Computed values

Ba4AlFeNb2O12 [Amm2], +4.5% uniaxial strain along [010], other dimensions held | PBE | average nearest-neighbor distance: 2.134 Å | minimum first-shell coordination distance d$_{min}$ of Ba: 2.755 Å
Ca2VN3 [C2/c], +2.25% biaxial strain in the (001) plane, other dimensions held | PBEsol | average nearest-neighbor distance: 2.004 Å | minimum first-shell coordination distance d$_{min}$ of V: 1.746 Å | longest V–neighbour distance in the first coordination sphere: 1.863 Å
CaCu$_2$O$_2$ (calcium copper oxide) [I4$_1$/amd, tetragonal], sheared by +2.25% between the [110] and [001] axes | PBE | average nearest-neighbor distance: 1.941 Å
TaZnB$_4$ (tantalum zinc boride) [Pmmm, orthorhombic], with the lattice vectors of TaAlB$_4$ | PBE | average nearest-neighbor distance: 1.968 Å | Zn-site bond length averaged over the 12 nearest neighbours: 2.410 Å
SnHgSeTe [Pmm2, orthorhombic], +4.5% [010] uniaxial strain, lateral dimensions fixed | r2SCAN | average nearest-neighbor distance: 2.849 Å | longest Se–neighbour distance in the first coordination sphere: 3.015 Å
MnIn$_2$TiO$_6$ (manganese indium titanium oxide) [P$\bar{6}$m2, hexagonal], -3% [11$\bar{2}$0] uniaxial strain, lateral dimensions fixed | LDA | average nearest-neighbor distance: 1.952 Å | minimum first-shell coordination distance d$_{min}$ of O: 1.881 Å | longest O–neighbour distance in the first coordination sphere: 2.202 Å
CH [P$\bar{3}$m1, trigonal], sheared by +4.5% between the [11$\bar{2}$0] and [1$\bar{1}$00] axes | PBE+D3(BJ) | average nearest-neighbor distance: 1.109 Å | minimum first-shell coordination distance d$_{min}$ of C: 1.109 Å | longest C–neighbour distance in the first coordination sphere: 1.109 Å
Ga3AlO6 [Cm], +1.5% uniaxial strain along [001], other dimensions held | PBE | average nearest-neighbor distance: 1.861 Å | minimum first-shell coordination distance d$_{min}$ of Ga: 1.847 Å | longest Ga–neighbour distance in the first coordination sphere: 2.137 Å